Task: estimate the r2SCAN+rVV10 result for the band of the bend of OH bonded to Si (mixed with the Si-O stretch of OH bonded to Si; motion of the slab's own bonds; the lower in wavenumber of 2 such; 4 modes per cell) at the reacting site before the step O-MoOCl3* + NH3 → O-MoOCl2(NH2)* + HCl (earlier: MoOCl4 binds at O-H and loses Cl as HCl) on α-cristobalite SiO<sub>2</sub>(101) surface with 4.9 single silanol groups per nm² (computational cell 1.6 nm² in area).
Answer: assigned motion's contribution to the vibrational band 61 %